| Crystal | Symmetry | Case | Functional | Remark | Result |
|---|---|---|---|---|---|
| tetragonal FeCoNi6 | P4/mmm | neutral Ni vacancy (next to 4 Co and 8 Ni), 32-site supercell | r2SCAN | - | D(E) averaged from about 0.4 eV below to about 0.4 eV above EF 0.840 states/eV per atom; degree of spin polarisation around EF -67.57 %; total spin magnetic moment of the cell 36.88 μ_B; max. atomic spin moment ms 3.128 μ_B |
| rock-salt gadolinium monosulfide | - | neutral interstitial S, 32-site supercell | r2SCAN | not the ground state | D(E) averaged from about 0.4 eV below to about 0.4 eV above EF 0.490 states/eV per atom; degree of spin polarisation around EF -11.79 %; max. atomic spin moment ms 6.960 μ_B |
| L12 Cu3Ag | - | neutral Cu vacancy, 32-site supercell | LDA | - | D(E) averaged from about 0.4 eV below to about 0.4 eV above EF 0.303 states/eV per atom |
| PtGa | C2 | - | RPBE | doubtful: the k-mesh, or the interpolation on it, may be too coarse | D(E) averaged from about 0.4 eV below to about 0.4 eV above EF 0.322 states/eV per atom |
| A15 V3Ge | Pm-3n | Ge-site Al, site fraction 1/8 | PBEsol | doubtful | D(E) averaged from about 0.4 eV below to about 0.4 eV above EF 1.202 states/eV per atom |
| cubic InSn | Pm-3m | - | LDA | doubtful | D(E) averaged from about 0.4 eV below to about 0.4 eV above EF 0.562 states/eV per atom |
| fcc copper | - | substitutional Si, site fraction 1/27 | PBEsol | - | D(E) averaged from about 0.4 eV below to about 0.4 eV above EF 0.310 states/eV per atom |
| Nb2CAs MAX phase | - | As-site Ge, site fraction 1/8 | r2SCAN | - | D(E) averaged from about 0.4 eV below to about 0.4 eV above EF 0.331 states/eV per atom |
| niobium(IV) selenide (NbSe2) | - | Se-site As in a sheet, As doping level: 5.56% | PBEsol | doubtful: the cells may differ in a second way, such as a distortion that only some of them made, so their differences needn't come from the stated change | D(E) averaged from about 0.4 eV below to about 0.4 eV above EF 0.670 states/eV per atom |
| monoclinic TiTaSi4 | C2/m | - | WC | - | D(E) averaged from about 0.4 eV below to about 0.4 eV above EF 0.417 states/eV per atom |
| trigonal TaSi2C3 | P3m1 | Ta-site Sb, site fraction 1/4 | PBEsol | - | D(E) averaged from about 0.4 eV below to about 0.4 eV above EF 0.319 states/eV per atom |
| tetragonal LaCuGa3 | I4mm | neutral antisite Ga on the Cu sublattice, 25-site supercell | PBEsol | - | D(E) averaged from about 0.4 eV below to about 0.4 eV above EF 0.295 states/eV per atom |
| monoclinic Hf4TiN5 | C2/m | - | PBEsol | - | D(E) averaged from about 0.4 eV below to about 0.4 eV above EF 0.346 states/eV per atom |
| hexagonal MoSiC2 | P63mc | C-site N (next to 1 Mo and 3 Si), N doping level: 6.25% | PBE | - | D(E) averaged from about 0.4 eV below to about 0.4 eV above EF 0.500 states/eV per atom |
| tetragonal IrCuAl4 | I422 | - | PBEsol | - | D(E) averaged from about 0.4 eV below to about 0.4 eV above EF 0.404 states/eV per atom |
| tetragonal CsRbOs4O12 | I-4m2 | - | PBEsol | - | D(E) averaged from about 0.4 eV below to about 0.4 eV above EF 0.593 states/eV per atom |
| TiWAl6 | C2/m | - | revPBE | - | D(E) averaged from about 0.4 eV below to about 0.4 eV above EF 0.301 states/eV per atom |
| monoclinic Hf3Zr2N5 | C2/m | Hf-site Sn (site 2 of 2), site fraction 1/9 | PBEsol | - | D(E) averaged from about 0.4 eV below to about 0.4 eV above EF 0.294 states/eV per atom |
| rhombohedral TiTaCN | R3m | N-site O, O doping level: 25% | MS2 | - | D(E) averaged from about 0.4 eV below to about 0.4 eV above EF 0.307 states/eV per atom |
| Sr3CuFe2O6 | P4/mmm | neutral Sr vacancy (site 2 of 2), 48-atom cell | PBEsol | - | D(E) averaged from about 0.4 eV below to about 0.4 eV above EF 0.448 states/eV per atom; degree of spin polarisation around EF -55.78 %; max. atomic spin moment ms 2.588 μ_B |
| trigonal TaWMoN3 | P3m1 | neutral Ta vacancy, 24-site supercell | LDA | - | D(E) averaged from about 0.4 eV below to about 0.4 eV above EF 0.358 states/eV per atom |
| niobium(IV) sulfide (NbS2) | - | neutral Nb vacancy in a sheet, 36-site supercell | r2SCAN+SOC | - | D(E) averaged from about 0.4 eV below to about 0.4 eV above EF 0.558 states/eV per atom |
| Hf2Se3Te | P3m1 | As substituting for Se (site 3 of 3), 1 in 12 | LDA | - | D(E) averaged from about 0.4 eV below to about 0.4 eV above EF 0.221 states/eV per atom |
| B2 AlNi | Pm-3m | - | LDA | - | D(E) averaged from about 0.4 eV below to about 0.4 eV above EF 0.439 states/eV per atom |
| rhombohedral SnSiGe2 | R3m | - | r2SCAN | - | D(E) averaged from about 0.4 eV below to about 0.4 eV above EF 0.053 states/eV per atom |
| tetragonal CeCu2Ge2 | I4/mmm | Ge-site Ga, site fraction 1/10 | PBE | doubtful | D(E) averaged from about 0.4 eV below to about 0.4 eV above EF 1.218 states/eV per atom; degree of spin polarisation around EF 53.68 % |
| cubic Ta6SnPb | Pm-3 | Pb-site In, site fraction 1/4 | PBEsol | doubtful | D(E) averaged from about 0.4 eV below to about 0.4 eV above EF 0.948 states/eV per atom |
| infinite-layer CaCuO2 | - | - | r2SCAN+SOC | - | D(E) averaged from about 0.4 eV below to about 0.4 eV above EF 0.168 states/eV per atom |
| AuCu3Sn4 | P-3m1 | Fe substituting for Cu (next to 1 Au, 1 Cu and 6 Sn), 1 in 12 | r2SCAN+rVV10 | - | D(E) averaged from about 0.4 eV below to about 0.4 eV above EF 0.326 states/eV per atom; degree of spin polarisation around EF -10.39 %; total spin magnetic moment of the cell 2.274 μ_B; max. atomic spin moment ms 2.341 μ_B |
| tetragonal Nb4TiN5 | I4/mmm | Nb-site W (site 1 of 2), site fraction 1/20 | r2SCAN | - | D(E) averaged from about 0.4 eV below to about 0.4 eV above EF 0.414 states/eV per atom |
| In5Bi | R-3m | - | PBE | - | D(E) averaged from about 0.4 eV below to about 0.4 eV above EF 0.403 states/eV per atom |
| orthorhombic TaNbC2 | Pmma | Nb-site W, site fraction 1/8 | PBEsol | - | D(E) averaged from about 0.4 eV below to about 0.4 eV above EF 0.408 states/eV per atom |